Relaxed structures from a DFT study of an adatom of Pt on free-standing monolayer GaSe

They can include metastable forms and reference structures, such as a clean host or a free molecule. Learned potentials proposed many of the starting structures, and made any amorphous part.

A slab (Ga72PtSe72, charge +1, net moment 1 μB), relaxed in r2SCAN+rVV10:
145
Lattice="22.5035 0 0 -11.2517 19.4886 0 0 0 21" pbc="T T F"
Se 3.746 2.176 7.75
Se 7.501 2.167 7.74
Se 11.251 2.166 7.744
Se 5.624 5.415 7.748
Se 9.374 5.415 7.741
Se 13.126 5.414 7.744
Se 7.499 8.661 7.748
Se 11.25 8.661 7.74
Se 15.009 8.656 7.74
Se -5.61 11.899 7.745
Se 9.365 11.908 7.749
Se 13.144 11.898 7.734
Se -3.733 15.149 7.744
Se -5.607 18.397 7.735
Se -1.867 18.402 7.739
Se 18.753 2.133 7.847
Se -0.004 2.18 7.751
Se 14.999 2.167 7.752
Se -1.875 5.4 7.776
Se 1.875 5.413 7.765
Se 16.882 5.408 7.754
Se -3.741 8.649 7.756
Se 0.005 8.655 7.76
Se 3.752 8.661 7.755
Se -1.864 11.903 7.754
Se 1.883 11.908 7.76
Se 5.626 11.91 7.765
Se -7.485 15.148 7.753
Se 0.015 15.155 7.756
Se 3.762 15.164 7.775
Se 7.487 15.154 7.751
Se 11.276 15.159 7.756
Se -9.365 18.384 7.754
Se 1.882 18.405 7.753
Se 5.654 18.422 7.847
Se 9.384 18.402 7.86
Ga 0.045 0.029 8.893
Ga 3.772 0 8.859
Ga 7.519 0.004 8.898
Ga 11.252 0.003 8.906
Ga 14.978 0.018 8.933
Ga 1.874 3.256 8.922
Ga 5.636 3.254 8.906
Ga 9.377 3.252 8.902
Ga 13.119 3.252 8.909
Ga 16.85 3.26 8.933
Ga 0.001 6.498 8.927
Ga 3.756 6.499 8.917
Ga 7.503 6.495 8.908
Ga 11.249 6.493 8.902
Ga 15 6.494 8.906
Ga 18.749 6.491 8.926
Ga -5.618 9.731 8.907
Ga -1.87 9.739 8.918
Ga 1.879 9.742 8.92
Ga 5.626 9.738 8.917
Ga 9.376 9.732 8.905
Ga 13.132 9.727 8.898
Ga -7.481 12.973 8.903
Ga -3.737 12.984 8.91
Ga 0.007 12.99 8.918
Ga 3.75 12.991 8.927
Ga 7.494 12.989 8.921
Ga 11.263 12.972 8.859
Ga -9.345 16.223 8.921
Ga -5.599 16.232 8.903
Ga -1.861 16.24 8.907
Ga 1.878 16.246 8.926
Ga 5.625 16.234 8.95
Ga 9.373 16.188 8.893
Ga -1.87 3.252 8.95
Ga 7.517 19.48 9.042
Ga 3.838 0.044 11.285
Ga 7.521 0.009 11.33
Ga 11.233 0.006 11.339
Ga 0.176 0.117 11.318
Ga 5.641 3.259 11.338
Ga 9.374 3.255 11.335
Ga 13.106 3.26 11.343
Ga 3.758 6.501 11.349
Ga 7.504 6.494 11.341
Ga 11.244 6.495 11.335
Ga 14.987 6.509 11.339
Ga -5.616 9.728 11.339
Ga 5.626 9.735 11.349
Ga 9.374 9.725 11.338
Ga 13.129 9.723 11.33
Ga 11.258 12.893 11.285
Ga -7.469 12.957 11.334
Ga -3.735 12.984 11.343
Ga 9.363 16.03 11.319
Ga -5.579 16.23 11.334
Ga -1.857 16.24 11.339
Ga 14.927 0.029 11.359
Ga -1.882 3.26 11.38
Ga 1.88 3.27 11.359
Ga 16.815 3.298 11.359
Ga 0.001 6.503 11.359
Ga 18.747 6.495 11.358
Ga -1.87 9.741 11.35
Ga 1.878 9.742 11.353
Ga 0.005 12.989 11.35
Ga 3.745 12.988 11.359
Ga 7.485 12.977 11.359
Ga -9.26 16.174 11.353
Ga 1.873 16.246 11.358
Ga 5.612 16.239 11.38
Ga 18.676 0.045 11.481
Se 3.756 2.16 12.501
Se 7.502 2.166 12.5
Se 11.237 2.17 12.502
Se 14.967 2.186 12.529
Se 18.695 2.258 12.54
Se -1.873 5.421 12.529
Se 1.883 5.42 12.52
Se 5.629 5.413 12.509
Se 9.374 5.415 12.502
Se 13.115 5.424 12.502
Se 16.853 5.448 12.525
Se -3.745 8.658 12.513
Se 0.004 8.663 12.518
Se 3.754 8.659 12.516
Se 7.503 8.658 12.509
Se 11.252 8.661 12.5
Se 15 8.669 12.505
Se -5.607 11.889 12.504
Se -1.868 11.905 12.511
Se 1.876 11.905 12.518
Se 5.624 11.899 12.519
Se 9.383 11.908 12.501
Se 13.134 11.899 12.492
Se -7.418 15.109 12.521
Se -3.723 15.152 12.504
Se 0.005 15.154 12.512
Se 3.745 15.151 12.529
Se -5.614 18.405 12.491
Se -1.883 18.404 12.505
Se 1.833 18.409 12.525
Se 5.517 18.41 12.539
Se 0.008 2.178 12.567
Se 7.494 15.144 12.567
Se 11.381 15.065 12.606
Pt 10.767 17.604 12.55
Se -9.231 18.339 12.609
Se 8.881 18.69 13.266

A slab (Ga72PtSe72), relaxed in HSE06:
145
Lattice="22.6561 0 0 -11.328 19.6207 0 0 0 21" pbc="T T F"
Se 0.017 2.19 7.397
Se 3.776 2.183 7.434
Se 7.552 2.182 7.43
Se 11.328 2.182 7.43
Se 15.103 2.183 7.434
Se 18.863 2.19 7.4
Se 1.891 5.449 7.434
Se 16.989 5.449 7.434
Se -1.888 5.475 7.391
Se 5.664 5.45 7.434
Se 9.44 5.451 7.432
Se 13.216 5.45 7.434
Se -3.779 8.724 7.425
Se 0.002 8.724 7.425
Se 3.778 8.72 7.429
Se 7.553 8.72 7.432
Se 11.327 8.72 7.432
Se 15.102 8.719 7.43
Se -5.665 11.99 7.425
Se -1.888 11.992 7.422
Se 1.889 11.99 7.425
Se 5.666 11.989 7.43
Se 9.44 11.99 7.434
Se 13.214 11.989 7.43
Se -7.55 15.256 7.425
Se -3.775 15.26 7.422
Se -0.001 15.26 7.422
Se 3.774 15.256 7.424
Se 7.554 15.259 7.434
Se 11.325 15.259 7.435
Se -9.418 18.518 7.39
Se -5.659 18.531 7.424
Se -1.888 18.532 7.425
Se 1.883 18.531 7.425
Se 5.642 18.518 7.391
Se 9.44 18.511 7.401
Ga -1.888 3.285 8.517
Ga -11.314 19.614 8.516
Ga 7.538 19.614 8.518
Ga 7.554 0.001 8.58
Ga 11.326 0.001 8.58
Ga 1.889 3.271 8.598
Ga 5.665 3.27 8.587
Ga 9.44 3.271 8.584
Ga 13.215 3.27 8.587
Ga 16.99 3.271 8.6
Ga -3.775 6.543 8.573
Ga -0.002 6.542 8.573
Ga 3.777 6.542 8.587
Ga 7.552 6.54 8.586
Ga 11.328 6.54 8.586
Ga 15.104 6.541 8.587
Ga -5.666 9.812 8.58
Ga -1.888 9.813 8.575
Ga 1.89 9.812 8.58
Ga 5.665 9.81 8.584
Ga 9.44 9.81 8.586
Ga 13.215 9.81 8.584
Ga -7.552 13.078 8.58
Ga -3.776 13.081 8.575
Ga 0 13.081 8.575
Ga 3.776 13.078 8.58
Ga 7.551 13.079 8.587
Ga 11.328 13.079 8.587
Ga -5.662 16.35 8.575
Ga 1.886 16.35 8.575
Ga 9.439 16.349 8.6
Ga -9.438 16.351 8.573
Ga -1.888 16.351 8.575
Ga 5.661 16.351 8.573
Ga -7.551 19.618 8.572
Ga 3.774 19.619 8.573
Ga 3.777 -0.001 11.031
Ga 7.554 0.001 11.036
Ga 11.326 0.001 11.036
Ga 15.103 -0.001 11.031
Ga -1.888 3.298 10.971
Ga 5.668 3.27 11.043
Ga 9.44 3.27 11.04
Ga 13.213 3.27 11.043
Ga -3.776 6.542 11.031
Ga -0.001 6.542 11.031
Ga 3.778 6.544 11.043
Ga 7.553 6.54 11.042
Ga 11.328 6.54 11.043
Ga 15.103 6.543 11.043
Ga -5.666 9.812 11.036
Ga -1.888 9.813 11.031
Ga 1.89 9.811 11.036
Ga 5.664 9.81 11.04
Ga 9.44 9.809 11.043
Ga 13.216 9.81 11.04
Ga -7.552 13.078 11.036
Ga -3.776 13.081 11.032
Ga -0.001 13.081 11.032
Ga 3.776 13.078 11.036
Ga 7.549 13.076 11.043
Ga 11.33 13.076 11.043
Ga -9.439 16.35 11.031
Ga -5.662 16.35 11.031
Ga 1.886 16.35 11.031
Ga -1.888 16.351 11.032
Ga 5.662 16.35 11.031
Ga -11.301 19.606 10.97
Ga 7.527 19.606 10.971
Ga 1.897 3.277 11.072
Ga 16.984 3.276 11.073
Ga 9.439 16.333 11.073
Se -0.07 2.139 12.175
Se 18.951 2.139 12.176
Se 3.788 2.173 12.2
Se 7.555 2.178 12.194
Se 11.325 2.178 12.194
Se 15.092 2.173 12.201
Se -1.888 5.445 12.178
Se 9.44 5.449 12.195
Se 1.888 5.466 12.2
Se 5.664 5.451 12.196
Se 13.216 5.45 12.196
Se 16.993 5.466 12.201
Se -3.775 8.721 12.184
Se -0.002 8.721 12.184
Se 3.776 8.725 12.194
Se 7.551 8.72 12.195
Se 11.329 8.72 12.195
Se 15.104 8.724 12.194
Se -5.662 11.992 12.188
Se -1.888 11.991 12.185
Se 1.886 11.992 12.188
Se 5.66 11.988 12.194
Se 9.44 11.989 12.196
Se 13.219 11.988 12.194
Se -7.551 15.262 12.184
Se -3.776 15.26 12.185
Se -0.001 15.26 12.185
Se 3.774 15.261 12.184
Se 7.537 15.252 12.202
Se 11.341 15.252 12.201
Se -9.444 18.533 12.179
Se -5.664 18.529 12.184
Se -1.888 18.529 12.188
Se 1.888 18.529 12.184
Se 5.668 18.533 12.179
Se 9.441 18.609 12.171
Pt 20.779 1.067 13.61

A slab (Ga72PtSe72), relaxed in HSE06:
145
Lattice="22.6561 0 0 -11.328 19.6207 0 0 0 21" pbc="T T F"
Se 0.001 2.188 7.083
Se 3.774 2.179 7.095
Se 7.552 2.18 7.087
Se 11.328 2.18 7.087
Se 15.105 2.179 7.095
Se 18.879 2.188 7.082
Se -1.888 5.447 7.1
Se 1.889 5.452 7.089
Se 5.664 5.45 7.087
Se 9.44 5.45 7.087
Se 13.216 5.45 7.087
Se 16.991 5.452 7.089
Se -3.775 8.72 7.09
Se -0.001 8.72 7.09
Se 3.775 8.721 7.088
Se 7.552 8.72 7.087
Se 11.328 8.72 7.086
Se 15.105 8.721 7.088
Se -5.664 11.991 7.09
Se -1.888 11.991 7.09
Se 1.888 11.991 7.09
Se 5.663 11.989 7.09
Se 9.44 11.992 7.095
Se 13.217 11.989 7.089
Se -7.555 15.262 7.1
Se -3.776 15.26 7.09
Se 0 15.26 7.09
Se 3.779 15.262 7.099
Se 7.545 15.256 7.083
Se 11.335 15.256 7.083
Se -9.433 18.527 7.082
Se -5.662 18.53 7.089
Se -1.888 18.53 7.088
Se 1.886 18.53 7.089
Se 5.656 18.527 7.082
Se 9.44 18.531 7.137
Ga 0.024 0.014 8.24
Ga 7.553 0.001 8.241
Ga 11.327 0.001 8.241
Ga 18.855 0.014 8.24
Ga 1.887 3.274 8.246
Ga 5.666 3.271 8.241
Ga 9.44 3.27 8.24
Ga 13.214 3.271 8.241
Ga 16.993 3.274 8.246
Ga 20.768 3.265 8.249
Ga -3.778 6.541 8.245
Ga 0.002 6.541 8.244
Ga 3.777 6.541 8.241
Ga 7.552 6.54 8.24
Ga 11.328 6.54 8.24
Ga 15.103 6.541 8.241
Ga -5.664 9.811 8.242
Ga -1.888 9.811 8.243
Ga 1.888 9.811 8.242
Ga 5.664 9.809 8.241
Ga 9.44 9.809 8.241
Ga 13.216 9.809 8.241
Ga -7.552 13.078 8.244
Ga -3.776 13.08 8.243
Ga 0 13.08 8.243
Ga 3.776 13.078 8.245
Ga 7.548 13.079 8.246
Ga 11.332 13.079 8.246
Ga 9.44 16.322 8.24
Ga -5.662 16.352 8.244
Ga -1.888 16.35 8.242
Ga 1.886 16.352 8.245
Ga 5.669 16.354 8.249
Ga 13.211 16.353 8.249
Ga -7.549 19.618 8.246
Ga 3.773 19.618 8.246
Ga 0.084 0.049 10.696
Ga 7.555 0.001 10.697
Ga 11.326 0.001 10.697
Ga 18.797 0.048 10.696
Ga 1.886 3.278 10.703
Ga 5.666 3.271 10.697
Ga 9.44 3.271 10.696
Ga 13.214 3.271 10.697
Ga 16.994 3.278 10.704
Ga 20.768 3.262 10.709
Ga -3.778 6.542 10.7
Ga 0.002 6.542 10.7
Ga 3.778 6.542 10.697
Ga 7.552 6.54 10.696
Ga 11.328 6.54 10.696
Ga 15.102 6.542 10.697
Ga -5.664 9.81 10.698
Ga -1.888 9.811 10.699
Ga 1.888 9.811 10.698
Ga 5.664 9.808 10.697
Ga 9.44 9.809 10.696
Ga 13.216 9.807 10.696
Ga -7.552 13.078 10.7
Ga -3.776 13.08 10.699
Ga -0.001 13.081 10.699
Ga 3.776 13.078 10.7
Ga 7.544 13.079 10.703
Ga 11.336 13.078 10.703
Ga 9.44 16.254 10.696
Ga -5.662 16.351 10.7
Ga -1.888 16.351 10.698
Ga 1.886 16.351 10.7
Ga 5.671 16.355 10.709
Ga 13.209 16.354 10.709
Ga -7.547 19.615 10.703
Ga 3.771 19.615 10.703
Se 9.44 18.531 11.69
Se 3.778 2.181 11.846
Se 7.554 2.181 11.849
Se 11.327 2.181 11.849
Se 15.102 2.181 11.847
Se -1.888 5.45 11.849
Se 5.665 5.451 11.85
Se 9.44 5.45 11.848
Se 13.215 5.451 11.85
Se 7.552 8.719 11.85
Se 11.328 8.719 11.849
Se 9.44 11.988 11.846
Se -7.553 15.26 11.849
Se 3.776 15.261 11.849
Se 0.007 2.195 11.878
Se 18.872 2.194 11.878
Se 1.892 5.457 11.853
Se 16.988 5.457 11.854
Se -3.776 8.722 11.852
Se 0 8.722 11.852
Se 3.776 8.72 11.85
Se 15.104 8.72 11.85
Se -5.663 11.99 11.852
Se -1.888 11.991 11.851
Se 1.887 11.99 11.852
Se 5.66 11.983 11.854
Se 13.22 11.983 11.853
Se 7.544 15.247 11.878
Se 11.336 15.246 11.878
Se -3.776 15.26 11.852
Se -0.001 15.26 11.852
Se -9.424 18.53 11.878
Se -5.656 18.531 11.853
Se -1.888 18.531 11.85
Se 1.88 18.531 11.853
Se 5.648 18.53 11.878
Pt 9.447 18.532 13.918

A slab (Ga72PtSe72, charge -1, net moment 1 μB), relaxed in r2SCAN+rVV10:
145
Lattice="22.5035 0 0 -11.2517 19.4886 0 0 0 21" pbc="T T F"
Se 7.494 2.163 7.838
Se 5.616 5.409 7.841
Se 9.371 5.415 7.837
Se 3.742 8.662 7.847
Se 7.496 8.667 7.846
Se 11.248 8.667 7.841
Se 5.624 11.918 7.85
Se -9.311 18.352 7.758
Se -1.861 18.401 7.843
Se -0.03 2.196 7.89
Se 3.726 2.162 7.889
Se 11.253 2.165 7.85
Se 15.012 2.174 7.884
Se 1.861 5.399 7.916
Se 13.124 5.416 7.852
Se 16.878 5.405 7.887
Se -3.744 8.647 7.869
Se -0.003 8.643 7.882
Se 15.003 8.663 7.852
Se -5.616 11.9 7.852
Se -1.865 11.898 7.866
Se 1.883 11.909 7.87
Se 9.381 11.922 7.85
Se 13.123 11.92 7.858
Se -7.492 15.142 7.866
Se -3.735 15.148 7.852
Se 0.018 15.157 7.864
Se 3.769 15.173 7.883
Se 7.51 15.178 7.93
Se 11.241 15.186 7.938
Se -5.606 18.396 7.855
Se 1.894 18.408 7.865
Se 9.352 18.427 7.886
Se 18.767 2.153 8.038
Se -1.884 5.37 7.977
Se 5.667 18.436 7.99
Ga -11.171 19.458 8.944
Ga 5.62 3.245 9.01
Ga 9.368 3.248 8.996
Ga 13.124 3.251 9.019
Ga 3.754 6.501 9.018
Ga 7.492 6.496 8.997
Ga 11.244 6.501 8.999
Ga 14.997 6.5 9.02
Ga -5.621 9.738 9.015
Ga -1.874 9.734 9.034
Ga 1.874 9.739 9.026
Ga 5.617 9.752 9.005
Ga 9.374 9.756 9.003
Ga 13.123 9.751 9.004
Ga -7.492 12.982 9.017
Ga -3.743 12.985 9.015
Ga 0.007 12.991 9.023
Ga 3.761 13.002 9.029
Ga 7.502 12.99 9.029
Ga 11.247 12.998 9.039
Ga -5.616 16.227 9.013
Ga -1.863 16.239 9.011
Ga 1.89 16.246 9.035
Ga -7.51 19.457 9.002
Ga -3.737 19.486 9.003
Ga 0.01 19.485 9.01
Ga 14.995 0.017 9.065
Ga 1.843 3.223 9.074
Ga 16.858 3.26 9.093
Ga -0.007 6.491 9.083
Ga 18.735 6.497 9.067
Ga 5.632 16.245 9.096
Ga -9.359 16.258 9.053
Ga 9.381 16.305 9.119
Ga -1.852 3.219 9.205
Ga 7.556 19.472 9.213
Ga 11.3 18.772 11.258
Ga 5.621 3.242 11.439
Ga 9.36 3.25 11.427
Ga 3.762 6.515 11.443
Ga 7.491 6.495 11.428
Ga 11.236 6.504 11.429
Ga -5.625 9.747 11.446
Ga 5.616 9.752 11.436
Ga 9.373 9.752 11.434
Ga 13.12 9.751 11.435
Ga -7.482 12.969 11.446
Ga -3.741 12.987 11.447
Ga -5.602 16.224 11.444
Ga -1.861 16.238 11.442
Ga -7.502 19.456 11.437
Ga -3.738 19.485 11.431
Ga -0.008 19.485 11.442
Ga 14.963 0.013 11.488
Ga 1.843 3.223 11.507
Ga 13.098 3.258 11.45
Ga 16.8 3.299 11.518
Ga -0.016 6.49 11.511
Ga 14.979 6.519 11.451
Ga 18.727 6.523 11.492
Ga -1.875 9.741 11.467
Ga 1.875 9.743 11.458
Ga 0.007 12.993 11.453
Ga 3.76 13.003 11.463
Ga 7.494 12.981 11.452
Ga 11.253 12.986 11.467
Ga -9.312 16.208 11.494
Ga 1.888 16.244 11.468
Ga 5.653 16.249 11.523
Ga 20.652 3.172 11.65
Ga 9.501 16.384 11.553
Ga 18.842 0.029 11.668
Pt 21.184 0.66 12.64
Se 3.772 2.141 12.594
Se 7.501 2.162 12.592
Se 11.222 2.168 12.595
Se 1.917 5.445 12.611
Se 5.63 5.411 12.598
Se 9.366 5.416 12.586
Se 13.098 5.429 12.599
Se -3.765 8.695 12.632
Se 0.004 8.679 12.635
Se 3.759 8.671 12.611
Se 7.496 8.659 12.583
Se 11.244 8.663 12.591
Se 14.989 8.682 12.602
Se -5.611 11.9 12.609
Se -1.868 11.913 12.611
Se 1.879 11.912 12.609
Se 5.62 11.892 12.614
Se 9.375 11.895 12.614
Se 13.139 11.897 12.608
Se -7.429 15.102 12.626
Se 7.519 15.1 12.6
Se 11.313 15.118 12.647
Se -3.725 15.15 12.603
Se 0.004 15.156 12.61
Se 3.745 15.154 12.64
Se -5.594 18.397 12.584
Se -1.876 18.403 12.601
Se 1.834 18.406 12.63
Se 5.551 18.435 12.645
Se 14.93 2.184 12.652
Se -1.927 5.473 12.654
Se 16.826 5.474 12.654
Se -9.254 18.335 12.692
Se 18.607 2.272 12.773
Se 0.096 2.563 13.044
Se 8.931 18.054 13.242

A slab (Ga72PtSe72, charge -2), relaxed in r2SCAN+rVV10:
145
Lattice="22.5035 0 0 -11.2517 19.4886 0 0 0 21" pbc="T T F"
Se -0.022 2.232 7.815
Se 7.502 2.165 7.82
Se 11.259 2.166 7.836
Se 5.624 5.418 7.825
Se 9.377 5.424 7.828
Se 13.126 5.42 7.849
Se 3.741 8.665 7.838
Se 7.499 8.679 7.846
Se 11.246 8.681 7.847
Se -3.736 15.142 7.846
Se -9.311 18.356 7.778
Se -5.595 18.392 7.84
Se -1.853 18.397 7.827
Se 3.732 2.163 7.88
Se 15.017 2.167 7.878
Se 1.867 5.405 7.904
Se 16.876 5.401 7.883
Se -3.747 8.641 7.867
Se -0.007 8.638 7.875
Se 15 8.665 7.856
Se -5.622 11.899 7.859
Se -1.87 11.89 7.864
Se 1.88 11.904 7.873
Se 5.624 11.921 7.878
Se 9.366 11.944 7.887
Se 13.121 11.927 7.874
Se 0.014 15.147 7.852
Se -7.499 15.151 7.88
Se 3.768 15.168 7.904
Se 7.474 15.164 7.902
Se 11.248 15.194 7.922
Se 1.898 18.4 7.851
Se 9.386 18.435 7.93
Se 18.769 2.14 8.043
Se -1.889 5.359 7.986
Se 5.675 18.415 8.018
Ga 0.11 0.059 8.987
Ga 13.131 3.249 9.008
Ga 5.625 3.251 8.991
Ga 9.374 3.252 8.98
Ga 3.758 6.505 9.005
Ga 7.495 6.507 8.988
Ga 11.247 6.512 8.995
Ga 15 6.499 9.018
Ga -5.62 9.735 9.017
Ga -1.877 9.726 9.031
Ga 1.871 9.733 9.023
Ga 5.613 9.751 9.01
Ga 9.371 9.775 9.016
Ga 13.122 9.761 9.013
Ga -7.495 12.995 9.027
Ga -3.746 12.982 9.013
Ga 0.004 12.986 9.019
Ga 3.755 12.998 9.049
Ga 11.245 13.034 9.049
Ga -5.616 16.227 9.009
Ga -1.862 16.234 8.997
Ga 1.884 16.24 9.032
Ga -7.502 19.452 8.995
Ga -3.73 19.485 8.984
Ga 0.019 19.481 8.994
Ga 15.002 0.005 9.062
Ga 1.831 3.219 9.051
Ga 16.866 3.25 9.091
Ga -0.006 6.485 9.075
Ga 18.733 6.49 9.068
Ga 7.486 13.02 9.087
Ga 5.639 16.225 9.149
Ga -9.383 16.268 9.085
Ga -1.83 3.189 9.196
Ga 9.327 16.249 9.152
Ga 7.582 19.453 9.232
Ga 11.36 18.803 11.265
Ga 5.632 3.251 11.418
Ga 9.367 3.254 11.411
Ga 13.103 3.256 11.44
Ga 3.761 6.508 11.429
Ga 7.496 6.508 11.419
Ga 11.239 6.516 11.425
Ga 14.983 6.517 11.449
Ga -5.619 9.735 11.448
Ga 5.602 9.748 11.439
Ga 9.367 9.781 11.446
Ga 13.119 9.764 11.443
Ga -3.741 12.98 11.445
Ga 0.001 12.983 11.45
Ga -5.584 16.224 11.441
Ga -1.857 16.233 11.427
Ga 9.996 16.756 11.419
Ga -7.463 19.46 11.428
Ga -3.721 19.485 11.412
Ga -0.002 19.481 11.425
Ga 1.83 3.196 11.49
Ga 16.802 3.285 11.516
Ga -0.021 6.467 11.502
Ga 18.734 6.497 11.492
Ga -1.877 9.725 11.464
Ga 1.867 9.728 11.457
Ga -7.478 12.977 11.458
Ga 3.751 12.995 11.484
Ga 11.241 13.032 11.479
Ga 7.464 13.073 11.522
Ga -9.281 16.216 11.534
Ga 1.875 16.231 11.462
Ga 3.705 19.483 11.483
Ga 5.694 16.194 11.587
Ga 20.677 3.071 11.651
Ga 7.585 19.481 11.689
Se 3.791 2.153 12.568
Se 7.511 2.166 12.572
Se 11.223 2.167 12.577
Se 14.923 2.177 12.642
Se -1.921 5.42 12.626
Se 1.922 5.428 12.586
Se 5.638 5.415 12.582
Se 9.369 5.418 12.573
Se 13.097 5.429 12.591
Se -3.761 8.674 12.631
Se -0.004 8.657 12.629
Se 3.747 8.652 12.608
Se 7.494 8.662 12.583
Se 11.241 8.67 12.592
Se 14.989 8.679 12.602
Se -5.605 11.888 12.608
Se -1.873 11.899 12.606
Se 1.859 11.892 12.61
Se 5.598 11.862 12.621
Se 9.369 11.917 12.617
Se 13.136 11.907 12.608
Se -7.38 15.099 12.648
Se -3.71 15.145 12.596
Se -0.011 15.147 12.604
Se 3.7 15.146 12.644
Se -5.557 18.399 12.578
Se -1.867 18.401 12.582
Se 1.819 18.399 12.623
Se 5.52 18.422 12.647
Pt 21.21 0.65 12.714
Se 16.823 5.464 12.651
Se 11.351 15.133 12.691
Se -9.19 18.366 12.698
Se 18.597 2.254 12.766
Se 7.438 15.079 12.753
Se 0.131 2.556 13.082
Se 8.877 18.037 13.222

A slab (Ga72PtSe72), relaxed in r2SCAN+rVV10:
145
Lattice="22.5035 0 0 -11.2517 19.4886 0 0 0 21" pbc="T T F"
Se 7.497 2.164 7.949
Se 11.251 2.165 7.939
Se 9.376 5.414 7.935
Se 13.13 5.411 7.939
Se 7.501 8.662 7.937
Se 11.254 8.664 7.939
Se 15.009 8.663 7.942
Se 1.866 11.9 7.947
Se 5.626 11.911 7.942
Se 9.375 11.915 7.942
Se 13.131 11.916 7.943
Se -0.013 15.149 7.948
Se -1.888 18.402 7.945
Se 5.557 18.367 7.863
Se 3.742 2.167 7.989
Se 15.015 2.165 7.989
Se 1.873 5.404 7.99
Se 5.624 5.413 7.95
Se 16.889 5.401 8.01
Se -3.748 8.642 7.982
Se -0.006 8.648 7.968
Se 3.748 8.659 7.95
Se -5.629 11.908 7.964
Se -1.882 11.899 7.961
Se 3.737 15.142 7.953
Se -7.517 15.169 7.983
Se -3.763 15.156 7.961
Se 7.509 15.171 7.994
Se 11.245 15.175 8.015
Se -5.64 18.407 7.967
Se 1.854 18.401 7.952
Se -0.016 2.155 8.102
Se 18.779 2.168 8.058
Se -1.873 5.377 8.051
Se -9.406 18.425 8.052
Se 9.392 18.427 8.062
Ga 7.403 19.433 9.043
Ga 7.495 0.001 9.113
Ga 11.231 0.004 9.104
Ga 5.632 3.254 9.121
Ga 9.375 3.251 9.099
Ga 13.115 3.254 9.113
Ga 3.758 6.499 9.122
Ga 7.504 6.498 9.1
Ga 11.252 6.496 9.096
Ga 14.989 6.505 9.114
Ga -1.875 9.737 9.133
Ga 1.873 9.738 9.115
Ga 5.628 9.743 9.102
Ga 9.376 9.745 9.098
Ga 13.131 9.747 9.099
Ga 16.876 9.74 9.123
Ga -3.754 12.99 9.121
Ga -0.006 12.984 9.112
Ga 3.744 12.973 9.107
Ga 7.5 12.981 9.117
Ga 11.253 12.977 9.116
Ga 14.998 12.993 9.123
Ga -5.631 16.244 9.132
Ga -1.885 16.239 9.111
Ga 1.859 16.231 9.106
Ga 5.602 16.241 9.106
Ga 3.737 19.469 9.104
Ga 3.76 0.008 9.161
Ga 16.88 3.241 9.175
Ga 1.889 3.256 9.176
Ga -3.745 6.493 9.178
Ga 0.011 6.499 9.162
Ga -9.375 16.247 9.18
Ga 9.372 16.248 9.182
Ga 0.006 0.007 9.294
Ga -1.866 3.248 9.292
Ga 7.513 0.001 11.544
Ga 11.228 0.006 11.534
Ga 9.38 3.254 11.531
Ga 13.107 3.254 11.542
Ga 7.51 6.502 11.531
Ga 11.249 6.497 11.528
Ga 14.972 6.529 11.54
Ga 5.632 9.745 11.533
Ga 9.376 9.742 11.529
Ga 13.13 9.746 11.531
Ga 1.882 9.753 11.546
Ga 11.266 12.95 11.542
Ga -0.003 12.988 11.544
Ga 3.744 12.969 11.536
Ga 7.497 12.975 11.547
Ga -1.88 16.239 11.543
Ga 1.855 16.229 11.536
Ga 5.589 16.207 11.546
Ga 7.204 19.325 11.461
Ga 3.7 19.475 11.545
Ga 3.797 0.007 11.589
Ga 1.946 3.288 11.603
Ga 5.655 3.26 11.552
Ga 16.864 3.273 11.603
Ga -3.741 6.499 11.609
Ga 0.027 6.53 11.59
Ga 3.775 6.515 11.553
Ga -5.627 9.745 11.555
Ga -1.872 9.747 11.565
Ga -7.5 12.99 11.556
Ga -3.75 12.992 11.551
Ga -9.367 16.246 11.611
Ga -5.621 16.241 11.564
Ga 9.393 16.221 11.611
Ga 0.025 0.021 11.735
Ga -1.845 3.254 11.734
Pt 20.193 0.825 12.638
Se 3.812 2.179 12.744
Se 7.523 2.168 12.703
Se 11.24 2.166 12.7
Se 14.963 2.153 12.704
Se 5.649 5.427 12.707
Se 9.38 5.417 12.691
Se 13.113 5.419 12.7
Se 1.918 5.459 12.745
Se 16.821 5.467 12.717
Se -3.753 8.682 12.733
Se 0.019 8.699 12.731
Se 3.764 8.679 12.705
Se 7.506 8.662 12.692
Se 11.252 8.661 12.685
Se 14.989 8.679 12.711
Se -5.623 11.91 12.711
Se -1.875 11.916 12.713
Se 1.874 11.912 12.707
Se 5.621 11.9 12.703
Se 9.374 11.896 12.703
Se 13.136 11.889 12.712
Se -7.482 15.144 12.733
Se 3.723 15.13 12.697
Se 7.47 15.134 12.708
Se 11.272 15.081 12.72
Se -3.744 15.154 12.713
Se -0.009 15.152 12.704
Se -5.582 18.403 12.731
Se -1.873 18.403 12.705
Se 1.836 18.397 12.696
Se -1.827 5.49 12.778
Se 5.5 18.336 12.8
Se -9.281 18.409 12.779
Se 0.156 2.255 12.927
Se 18.633 2.601 13.124
Se 9.708 18.082 13.137
